Computed values

crystal	case	theory	remark	result
dimerized Si0.5Ge0.5(100)-2×1 with one H adsorbed at each end of every dimer	reaction Si-H* + ZnEt2 → Si-ZnEt* + C2H6 (ligand exchange on a hydrogen-ended surface), in-plane supercell area 1.22 nm²	r2SCAN+rVV10	one random arrangement of the alloy	change in activation energy on including ZPE, with the adsorbed state as the initial state -0.05 eV; difference in zero-point energy between the transition state and the separated reactants -0.03 eV; zero-point vibrational energy (ZPVE) correction to the adsorption energy of the reactant before it reacts 0.01 eV; ΔZPE of reaction (separated reactants → separated products) 0.08 eV
α-cristobalite SiO2(101) with 4.9 single Si-OH groups per nm²	reaction O-Hf(NEtMe)3* + H2S → O-Hf(NEtMe)2(SH)* + HNEtMe (co-reactant's ligand exchange; following O-H* + Hf(NEtMe)4 → O-Hf(NEtMe)3* + HNEtMe; the grafted Hf is bonded to one O and one OH of the surface), in-plane supercell area 1.63 nm²	r2SCAN+rVV10	the saddle may be that of another motion	change in activation energy on including ZPE, with the adsorbed state as the initial state 0.05 eV; difference in zero-point energy between the transition state and the separated reactants 0.13 eV
otherwise H-covered Si(001)-2×1	reaction Si3H8(g) → Si2H5* + SiH3* (dissociative adsorption) at neighbouring atoms of two dimers in one row (bare Si and bare Si), 2.36 nm² cell	r2SCAN+rVV10	-	change in activation energy on including ZPE, with the adsorbed state as the initial state -0.01 eV; difference in zero-point energy between the transition state and the separated reactants 0.00 eV; zero-point vibrational energy (ZPVE) correction to the adsorption energy of the reactant before it reacts 0.02 eV; ΔZPE of reaction (separated reactants → product) 0.06 eV
otherwise H-terminated Ge(110)	reaction SiH3* → SiH* + H2(g) (elimination from an adsorbed fragment; the group's H leaves with one of its own H atoms) at two bonded surface atoms (Ge-SiH3 and Ge-H), in-plane supercell area 1.36 nm²	r2SCAN+rVV10	the saddle covers only part of the step	zero-point energy difference between transition state and initial state -0.11 eV
H-saturated 4H-SiC(000-1) with single-bilayer steps	reaction H* + H* → H2(g) (recombinative desorption) at an atom of a step's edge and a top atom bonded to it (Si-H and C-H), in-plane supercell area 2.62 nm²	r2SCAN+rVV10	-	zero-point energy difference between transition state and initial state -0.15 eV; ΔE_ZPE of the reaction, with the products at infinite separation -0.26 eV
NH2/NH-terminated β-Si3N4(0001) (6.0 and 6.0 nm⁻², respectively)	etch step (*N)2SiF2 + Cl2(g) → (*N)SiClF2 + *NCl (Cl2 breaking the Si-N back bond; once the site has reacted with 1 HF; the site also has a dative bond to *NH2), 1.50 nm² slab cell	r2SCAN+rVV10	-	ZPE(TS) − ZPE(adsorbed state) -0.04 eV; ΔZPE‡ (separated reactants → TS) -0.02 eV; ΔZPE_ads (before reaction) 0.03 eV; ΔZPE of reaction (separated reactants → product) 0.03 eV
hydroxylated β-Ga2O3(010) with a terminal-OH coverage of 5.8 per nm² and a bridging-OH coverage of 5.8 per nm²	reaction OH* + aniline → NHPh* + H2O (surface group's replacement), in-plane supercell area 1.37 nm²	r2SCAN+rVV10	-	change in activation energy on including ZPE, with the adsorbed state as the initial state -0.15 eV; difference in zero-point energy between the transition state and the separated reactants -0.09 eV; zero-point vibrational energy (ZPVE) correction to the adsorption energy of the reactant before it reacts 0.06 eV; ΔZPE of reaction (separated reactants → separated products) -0.10 eV